Computed values

With r2SCAN on HSE06 geometries, we obtain for a vacancy of P in zinc-blende GaP (F-43m) (charge +2, spin 1/2, about C3v symmetry, nucleus: P with 4 Ga at 2.35 to 2.36 Å, 5.77 Å from the atom with the most spin, mean of 3 alike) (remark: this charge is never the stable one) a net unpaired spin inside the atomic Voronoi polyhedron of 0.008 electrons.

Calculations on a Ni substitutional in c-Si (charge +1, spin 1/2, about C3v symmetry, nucleus: Si with 4 Si at 2.35 to 2.36 Å, 5.87 Å from the atom with the most spin, mean of 3 alike) with r2SCAN on HSE06 geometries (remark: sensitive to the k-mesh) yield a net unpaired spin inside the atomic Voronoi polyhedron of 0.028 electrons.

With r2SCAN on HSE06 geometries, we obtain for interstitial H next to interstitial H in hexagonal La2O3 (P-3m1) (charge -1, spin 1/2, about C2 symmetry, nucleus: La with 7 O at 2.35 to 2.74 Å, 4.8 Å from the atom with the most spin, mean of 2 alike) (remark: this charge is never the stable one) a net unpaired spin inside the atomic Voronoi polyhedron of 0.004 electrons.

With hybrid DFT (HSE06), we obtain for a defect pair of a Si vacancy and P substituting for Si in 4H-SiC (#186) (4H polytype, charge 0, spin 3/2, on the hexagonal site of Si and the quasi-cubic site of Si, about Cs symmetry, nucleus: Si with 4 C at 1.84 to 1.91 Å, 1.84 Å from the atom with the most spin, mean of 2 alike) a net unpaired spin inside the atomic Voronoi polyhedron of 0.011 electrons, an integrated s spin density inside the atomic PAW sphere of -0.003 electrons, a site-projected net spin of p character (PAW sphere) of -0.007 electrons and a d contribution to the site's PAW-sphere spin magnetisation of 0.011 electrons.

With hybrid DFT (HSE06), we obtain for Co at an interstitial site in m-HfO$_{2}$ (charge +2, spin 1/2, about Ci symmetry, nucleus: Co with 4 O at 1.87 to 1.89 Å and 2 Hf at 2.53 Å, part of the defect and with the most spin) a net unpaired spin inside the atomic Voronoi polyhedron of 1.006 electrons, an integrated s spin density inside the atomic PAW sphere of 0.027 electrons, a site-projected net spin of p character (PAW sphere) of 0.009 electrons and a d contribution to the site's PAW-sphere spin magnetisation of 0.955 electrons.

With hybrid DFT (HSE06), we obtain for a defect pair of H at an interstitial site and P substituting for Si in quartz (SiO$_{2}$) (#154) (charge +1, spin 1/2, about C1 symmetry, nucleus: Si with 4 O at 1.59 to 1.68 Å, 2.83 Å from the atom with the most spin) (remark: this charge is never the stable one) a net unpaired spin inside the atomic Voronoi polyhedron of 0.001 electrons and a d contribution to the site's PAW-sphere spin magnetisation of 0.001 electrons.

With r2SCAN on HSE06 geometries, we obtain for La on Zr's site in HfZrO4 (Pc) (polar orthorhombic phase, Hf and Zr in alternate (001) planes, charge 0, spin 1/2, about C1 symmetry, nucleus: Hf with 7 O at 2.01 to 2.34 Å, 2.08 Å from the atom with the most spin) (remark: a lower, rearranged state exists) a net unpaired spin inside the atomic Voronoi polyhedron of -0.010 electrons.

Calculations on an As vacancy in zinc-blende GaAs (charge +2, spin 1/2, about C3v symmetry, nucleus: As with 4 Ga at 2.45 to 2.46 Å, 6.03 Å from the atom with the most spin, mean of 6 alike) with DD-PBE0 on HSE06 geometries (remark: this charge is never the stable one) yield a net unpaired spin inside the atomic Voronoi polyhedron of 0.004 electrons.

Calculations on Ge substituting for Si in beta-Si$_{3}$N$_{4}$ (charge -1, spin 1/2, about Cs symmetry, nucleus: Si with 4 N at 1.73 to 1.74 Å, 4.51 Å from the atom with the most spin) with hybrid DFT (HSE06) (remark: this charge is never the stable one) yield a net unpaired spin inside the atomic Voronoi polyhedron of 0.005 electrons, an integrated s spin density inside the atomic PAW sphere of 0.002 electrons and a site-projected net spin of p character (PAW sphere) of 0.002 electrons.

With hybrid DFT (HSE06), we obtain for a defect pair of F at an interstitial site and a Ge vacancy in zinc-blende SiGe (#216) (an ordered alloy, charge -2, spin 1/2, about Cs symmetry, nucleus: Si with 1 F at 1.62 Å and 3 Si at 2.33 to 2.34 Å, part of the defect, 4.12 Å from the atom with the most spin) a net unpaired spin inside the atomic Voronoi polyhedron of 0.001 electrons and a site-projected net spin of p character (PAW sphere) of 0.001 electrons.